First-principles data

Crystal, Space group, Theory, Remark, Mixing energy relative to SnGe2SeTe2 and SnGe2STe2 in the P3m1 structure [meV per atom]
Sn2Ge4SeSTe4, Pm, RPBE, doubtful: it includes the strain energy of another functional's geometry, 0.307